Calculated properties

formula, space group, case, method, remark, result
Na2YSbTe4, P2/m, -, PBEsol, -, ρ 5.160 g/cm3; average nearest-neighbour interatomic distance 3.095 angstrom; lattice constant a 7.615 angstrom; lattice parameter b 4.363 angstrom; unit-cell parameter c 7.840 angstrom; β angle of the conventional unit cell 108.6 degrees
In2B3AsSb4, "R3m, no. 160", -, r2SCAN, -, ρ 5.921 g/cm3; average nearest-neighbour interatomic distance 2.332 angstrom; lattice constant a 3.968 angstrom; unit-cell parameter c 50.84 angstrom; average distance from the B site to its 4 nearest neighbors 2.350 angstrom
Ti5W4Ir, "P4/mmm, no. 123", -, PBEsol, -, ρ 12.68 g/cm3; average nearest-neighbour interatomic distance 2.702 angstrom; lattice constant a 3.111 angstrom; unit-cell parameter c 15.79 angstrom; average distance from the W site to its 8 nearest neighbors 2.711 angstrom
MgSc2S4, "Fd-3m, no. 227", -1.5% strain applied along the [001] axis, PBEsol, -, ρ 2.724 g/cm3; average nearest-neighbour interatomic distance 2.470 angstrom; d_min(Sc–first shell) 2.556 angstrom; distance from scandium to the furthest atom in its first coordination sphere 2.566 angstrom; average Poisson strain 0.615 %
Pb2LaTaO6, "R-3, no. 148", -, HSE06, -, ρ 8.863 g/cm3; average nearest-neighbour interatomic distance 2.144 angstrom; lattice constant a 6.200 angstrom; unit-cell parameter c 14.02 angstrom; average distance from the Pb site to its 6 nearest neighbors 2.571 angstrom
Ca3Ag2Sn2Sb4, "P-3m1, no. 164", -, r²SCAN+rVV10, -, ρ 5.462 g/cm3; average nearest-neighbour interatomic distance 2.955 angstrom; lattice constant a 4.590 angstrom; unit-cell parameter c 17.67 angstrom; average first-shell bond length around the Sb site 2.981 angstrom
Mo4RhPt, F-43m, -, r2SCAN, doubtful, ρ 11.98 g/cm3
ordered Ba0.5Sr0.5InP, "P-3m1, no. 164", -, r2SCAN, -, ρ 4.854 g/cm3; average nearest-neighbour interatomic distance 2.924 angstrom; lattice constant a 4.292 angstrom; unit-cell parameter c 11.08 angstrom; average distance from the In site to its 3 nearest neighbors 2.724 angstrom
BiAsTe3, R3m, -, HSE06+D3, -, ρ 7.215 g/cm3; average nearest-neighbour interatomic distance 2.941 angstrom; lattice constant a 4.195 angstrom; unit-cell parameter c 30.21 angstrom; average first-shell bond length around the Te site 3.018 angstrom
Ru4IrNi, "P3m1, no. 156", -, r2SCAN, -, ρ 13.72 g/cm3; average nearest-neighbour interatomic distance 2.591 angstrom; lattice constant a 2.691 angstrom; unit-cell parameter c 12.64 angstrom; average distance from the Ir site to its 12 nearest neighbors 2.686 angstrom
Hf2TiSe6, "R-3, no. 148", -, HSE06+D3, -, ρ 6.640 g/cm3; average nearest-neighbour interatomic distance 2.585 angstrom; lattice constant a 6.359 angstrom; unit-cell parameter c 18.83 angstrom; average distance from the Ti site to its 6 nearest neighbors 2.567 angstrom
Rb2K2ZnP2, R-3m, -, PBEsol, -, ρ 2.538 g/cm3; average nearest-neighbour interatomic distance 2.833 angstrom; lattice constant a 5.752 angstrom; unit-cell parameter c 25.78 angstrom; average distance from the Zn site to its 2 nearest neighbors 2.201 angstrom
Fe2Co4AlIn, P4/nmm, -, r2SCAN, -, ρ 8.319 g/cm3; average nearest-neighbour interatomic distance 2.496 angstrom; lattice constant a 4.077 angstrom; unit-cell parameter c 11.75 angstrom; average distance from the In site to its 8 nearest neighbors 2.564 angstrom
U2CoPtGe, Pmc21, -, PBEsol, -, ρ 15.25 g/cm3; average nearest-neighbour interatomic distance 2.494 angstrom; lattice constant a 3.341 angstrom; lattice parameter b 6.914 angstrom; unit-cell parameter c 7.569 angstrom; average distance from the Ge site to its 14 nearest neighbors 3.118 angstrom
BaPb5O6, "C2/m, no. 12", -, HSE06, -, ρ 9.122 g/cm3; average nearest-neighbour interatomic distance 2.338 angstrom; lattice constant a 6.618 angstrom; lattice parameter b 11.16 angstrom; unit-cell parameter c 6.487 angstrom; β angle of the conventional unit cell 105.2 degrees
CaTiAs2O8, "P-3, no. 147", -, PBEsol, -, ρ 3.755 g/cm3; average nearest-neighbour interatomic distance 1.783 angstrom; lattice constant a 5.376 angstrom; unit-cell parameter c 6.463 angstrom; average distance from the Ca site to its 12 nearest neighbors 2.808 angstrom